Calculated properties

At the MVS level, a neutral missing C atom (V_C) (next to 6 Ta) in trigonal As2C2HfTa3 (P3m1) (32-atom cell) shows a density of states within about 0.4 eV of the Fermi level of 0.291 states/eV per atom.
At the AM05 level, Y incorporated on the Ca sublattice (Y_Ca) (site 3 of 5) in tetragonal Ca11Sr (P4/mmm) (1 in 22) shows a density of states within about 0.4 eV of the Fermi level of 1.222 states/eV per atom.
According to HSE06, rhombohedral GaMg2O6Pt (R3) has a density of states within about 0.4 eV of the Fermi level of 0.302 states/eV per atom.
According to HSE06, Ag substituting for Sc in Sc2C (P-3m1) (5.56% Ag) has a density of states within about 0.4 eV of the Fermi level of 0.445 states/eV per atom.
At the r2SCAN+D3(BJ) level, vanadium incorporated on the Ta sublattice in orthorhombic Hf2MoSi2Ta (Pmc21) (1 in 4) shows a density of states within about 0.4 eV of the Fermi level of 0.282 states/eV per atom.
At the rev-vdW-DF2 level, a neutral Ir-on-Pt antisite defect (Ir_Pt) (next to 8 Al and 4 Ir) in tetragonal Al3IrPt2 (I4/mmm) (24-atom cell) shows a density of states within about 0.4 eV of the Fermi level of 0.219 states/eV per atom.
According to r2SCAN+rVV10, Al incorporated on the Co sublattice (Al_Co) in Heusler Co2FeGe (Fm-3m) (1 in 16) has a density of states within about 0.4 eV of the Fermi level of 0.409 states/eV per atom, a spin polarisation near the Fermi level of -30.96 %, a net spin moment of the cell of 47.56 μB and a largest spin moment on one atom of 3.184 μB.
According to r2SCAN+SOC, Nb incorporated on the Ta sublattice (Nb_Ta) in cubic AlIrTaTc (F-43m) (12.5% Nb) has a density of states within about 0.4 eV of the Fermi level of 0.051 states/eV per atom.
At the PBEsol level, tetragonal Pt4Sc2Si3Zn (P-4m2) shows a density of states within about 0.4 eV of the Fermi level of 0.554 states/eV per atom.
According to r²SCAN, a neutral missing Mo atom (V_Mo) in tetragonal MoSn5 (I4/mcm) (24-atom cell) has a density of states within about 0.4 eV of the Fermi level of 0.445 states/eV per atom.
At the LDA level, Sr2Au3Ga4Sb (C222) shows a density of states within about 0.4 eV of the Fermi level of 0.373 states/eV per atom.
According to r²SCAN, monoclinic Ga6MnZn6 (C2/m) has a density of states within about 0.4 eV of the Fermi level of 0.350 states/eV per atom, a spin polarisation near the Fermi level of -19.25 % and a largest spin moment on one atom of 3.369 μB.
According to optB88-vdW, Ca incorporated on the La sublattice (Ca_La) in cubic La4Sn3 (I-43d) (12.5% Ca) has a density of states within about 0.4 eV of the Fermi level of 0.758 states/eV per atom.
At the PBEsol+D3(BJ) level, trigonal ordered Sn0.25Si0.25Ge0.5 (P3m1) shows a density of states within about 0.4 eV of the Fermi level of 0.106 states/eV per atom.
According to r²SCAN, tetragonal AlNb2Pt9 (P4/mmm) has a density of states within about 0.4 eV of the Fermi level of 0.694 states/eV per atom.
At the r²SCAN level, Ga incorporated on the Zn sublattice (Ga_Zn) in hexagonal CZn (P63/mmc) (25% Ga) shows a density of states within about 0.4 eV of the Fermi level of 0.149 states/eV per atom.
According to HSE06, Ta incorporated on the Nb sublattice (Ta_Nb) in tetragonal Ir2NbRh (P4/mmm) (12.5% Ta) has a density of states within about 0.4 eV of the Fermi level of 0.292 states/eV per atom.
According to r²SCAN, Nb2W2S7Te (P3m1) has a density of states within about 0.4 eV of the Fermi level of 0.430 states/eV per atom.
At the r2SCAN+D3(BJ)-ATM level, Pt incorporated on the Pd sublattice (Pt_Pd) (site 1 of 2) in D022 NbPd3 (1 in 27) shows a density of states within about 0.4 eV of the Fermi level of 0.472 states/eV per atom.
At the HSEsol level, C substituting for B (site 2 of 2) in Co5NiB2 (Pmn21) (1 in 8) shows a density of states within about 0.4 eV of the Fermi level of 0.230 states/eV per atom, a spin polarisation near the Fermi level of -14.28 %, a net spin moment of the cell of 33.62 μB and a largest spin moment on one atom of 1.845 μB.
According to r²SCAN, a neutral missing W atom (Va_W) (site 3 of 3) in trigonal S7SeVW3 (P3m1) (36-atom cell) has a density of states within about 0.4 eV of the Fermi level of 0.254 states/eV per atom, a spin polarisation near the Fermi level of -18.46 %, a net spin moment of the cell of 2.94 μB and a largest spin moment on one atom of 0.954 μB.
According to AM05, a neutral interstitial H atom (H_i) in trigonal SiTi2 (P31m) (27-atom cell) has a density of states within about 0.4 eV of the Fermi level of 0.657 states/eV per atom.
At the r²SCAN level, monoclinic Co5Fe2Pd5 (C2/m) shows a density of states within about 0.4 eV of the Fermi level of 0.693 states/eV per atom, a spin polarisation near the Fermi level of -65.98 % and a largest spin moment on one atom of 3.254 μB.
At the PBEsol level, a neutral C interstitial in Hf5Al2N3 (R-3m) (40-atom cell) shows a density of states within about 0.4 eV of the Fermi level of 0.344 states/eV per atom.
According to HSE06, cubic AgF3 (silver trifluoride) (Im-3) has a density of states within about 0.4 eV of the Fermi level of 0.197 states/eV per atom.
At the mBEEF level, Sr3Ag2 (R-3) shows a density of states within about 0.4 eV of the Fermi level of 0.717 states/eV per atom.
At the r²SCAN level, Mn incorporated on the Co sublattice (Mn_Co) (site 2 of 3) in hexagonal Co5Cu2Ru (P-6m2) (20% Mn) shows a density of states within about 0.4 eV of the Fermi level of 0.786 states/eV per atom, a spin polarisation near the Fermi level of -38.70 %, a net spin moment of the cell of 11.14 μB and a largest spin moment on one atom of 3.241 μB.
At the HSE06 level, Cd substituting for Zn in Y2ZnAl (Amm2) (1 in 6) shows a density of states within about 0.4 eV of the Fermi level of 0.691 states/eV per atom.
According to PBEsol, N incorporated on the C sublattice (N_C) in hexagonal C2CrTi (P63/mmc) (1 in 16) has a density of states within about 0.4 eV of the Fermi level of 0.266 states/eV per atom.
According to r²SCAN, a neutral O interstitial in CsRbHgF6 (P3m1) (27-atom cell) has a density of states within about 0.4 eV of the Fermi level of 0.498 states/eV per atom.
At the r²SCAN level, In incorporated on the Mg sublattice (In_Mg) in tetragonal AgCa4Mg (P4/mmm) (25% In) shows a density of states within about 0.4 eV of the Fermi level of 0.785 states/eV per atom.
According to OFR2, orthorhombic CaMgSn (Pnma) has a density of states within about 0.4 eV of the Fermi level of 0.148 states/eV per atom.